{"formula": "amorphous phase of In-Ga-Zn-O with 4:2:3 cation stoichiometry", "case": "O atom (of a hydroxyl; neighbours Ga at 1.89 Å (which has 5 O), Zn at 1.93 Å (4 O); H at 0.995 Å; 0.99 Å from the defect) at interstitial H (charge +1; as a hydroxyl; nearest metals Ga at 2.3 Å, Zn at 2.4 Å, Ga at 2.8 Å, In at 3.1 Å and Zn at 3.2 Å)", "xc": "r²SCAN", "remark": "not checked against measurements; a learned potential made the glass; without the cell's charged background, about 0.2 eV higher per unit of positive charge; with the core hole its sign may differ", "initial-state O 1s binding energy relative to the average for oxygen in the defect-free film [eV]": 0.68, "ΔEB(O 1s, initial state) with respect to the same site in the defect-free cell [eV]": 0.63}
{"formula": "Ag", "sg": "Fm-3m", "case": "Os replacing Ag at the peak of the γ-surface path for a 1/6[11-2] displacement on (111)", "xc": "RPBE on r2SCAN geometries", "remark": "not checked against measurements; this method finds another magnetic state", "E_seg at the site nearest the fault plane, negative for binding [eV]": 0.098, "ΔE_seg (most favorable site near the fault, negative = segregation favored) [eV]": -0.001}
{"formula": "CuAu-ordered GaAlAs2", "sg": "P-4m2", "case": "interstitial W, an ordered alloy", "xc": "r2SCAN with HSE06 band edges", "remark": "a lower state may be missing; spin-orbit coupling matters here, and is left out; less sure for a partly filled d or f shell", "(2+/+) charge transition level above the VBM [eV]": 0.43, "(2+/+) charge transition level below the CBM [eV]": 1.41, "(+/0) charge transition level above the VBM [eV]": 0.92, "(+/0) charge transition level below the CBM [eV]": 0.93}
{"formula": "an isolated pair of neutral Sr and Ag atoms", "case": "lowest electronic state found", "xc": "scalar-relativistic r2SCAN", "ε_HOMO(R = 2.2 Å) [eV]": -3.08, "ε_HOMO(R = 2.4 Å) [eV]": -3.15, "ε_HOMO(R = 2.6 Å) [eV]": -3.23}
{"formula": "layered hexagonal AlN co-doped with 4.17 cat% Zn and 2.08 cat% Ta, held flat", "case": "zero stress, one Al45Zn2TaN48 special quasirandom structure (SQS)", "xc": "LDA", "remark": "not checked against measurements", "cell length a [Å]": 3.286, "unit-cell parameter c [Å]": 4.141}
{"formula": "an N dangling bond (backed by two Si) near the interface of Si3N4 on the polar faces of GaN", "case": "3.3 Å into the amorphous Si3N4 from interface 2, the N face, (000-1), of GaN against Si3N4, total charge 0, reaction: N-H → bare N + H on a nearby anion", "xc": "r2SCAN + transition-state theory with a kT/h prefactor", "remark": "one path at one site in one model; the reactants have a lower arrangement; not checked against measurements", "common logarithm of the forward rate coefficient in s⁻¹, with zero-point correction, at 125 °C": -7.1, "common logarithm of the forward rate coefficient in s⁻¹, with zero-point correction, at 400 °C": 1.3}
{"formula": "MeSO3H adsorbed on amorphous Al2O3 with 7.2 OH per nm²", "case": "coverage 0.90 per nm², reacted: split into CH3SO3 (on Al) and H (on O), 1 O-H bond opened", "xc": "rev-vdW-DF2//r2SCAN+rVV10", "remark": "not checked against measurements; one small patch, and a learned potential made the glass; the surface is metastable, as it has a lower form; other products may be lower", "reaction energy for chemisorption from the gas, with reaction at the surface (negative = exothermic) [eV]": -2.00}
{"formula": "clean TiN(100) surface", "case": "reaction Ru(EtCp)2 → C14H17Ru* + H* (by C-H scission, on the surface's metal atoms; Ru(EtCp)2 = bis(ethylcyclopentadienyl)ruthenium) at a full inhibitor layer of hexamethyldisilazane (bound by SiMe3(NHSiMe3) → Si2C6H18N* + ½ H2; 1.7 per nm²), less one molecule per cell,, 1.78 nm² surface unit cell", "xc": "optB88-vdW//r2SCAN+rVV10", "remark": "not checked against measurements; its electronic state is in doubt; other bonds change too", "energy change of reaction from isolated reactants to adsorbed products [eV]": -0.45}
{"formula": "P63mc ZnO containing 2.6×10²¹ cm⁻³ of Mo_Zn substitutional defects (6.25% of Zn sites)", "case": "neutral dopants on a regular lattice, r2SCAN cell of the dopant-free crystal, SOC off", "xc": "r²SCAN", "remark": "not checked against measurements", "spin magnetic moment per dopant atom [μ_B]": 2.93, "atom-resolved magnetic moment M(Mo) [μ_B]": 2.31, "magnetic moment on the nearest neighbors of Mo [μ_B]": 0.18}
{"formula": "formation of HI* and Si* from SiI* and H* on the Ni-terminated (100) facet of delta-Ni2Si (axis convention b < a < c)", "xc": "harmonic transition-state theory on r2SCAN+rVV10//rev-vdW-DF2", "remark": "the same calculation in rev-vdW-DF2 missed its lab check on barriers; the surface itself rearranges; a lower path, on which other bonds change too, may exist", "log10 of the backward rate constant in site⁻¹ s⁻¹ at 300 °C and unit coverages": 9.9}
{"formula": "hydroxylated monoclinic HfO2 (-111) facet with 2.3 terminal OH and 2.3 μ-OH groups per nm²", "case": "Cl atom (bonded to Ta; Cl-Ta 2.32 Å; one of 2 alike) of intact adsorbed TaCl5, areal coverage of 0.76 per square nanometer", "xc": "r2SCAN on r2SCAN+rVV10 geometries", "remark": "a bond of the surface opens", "net Bader charge of the chlorine atom in the ground state [e]": -0.53, "Bader atomic charge q(Cl) in the core-hole final state, hole charge counted [e]": 0.09, "gain in QTAIM electron population of the adsorbate due to the core hole (exaggerates the charge transfer)": 0.18, "initial-state Cl 2p3/2 CLS range over like atoms (max − min) [eV]": 0.25}
{"formula": "silicon dangling bond with back bonds to two oxygen atoms and one silicon atom near the interface of SiO2 with Si0.75Ge0.25(110) strained to match the silicon lattice", "case": "1.4 Å into the amorphous SiO2 from interface 1, total charge +1, reaction: Si-H → bare Si + H in a nearby bond", "xc": "r²SCAN", "remark": "one path at one site in one model; the same calculation in HSE06 missed its lab check", "reverse energy barrier [eV]": 0.45}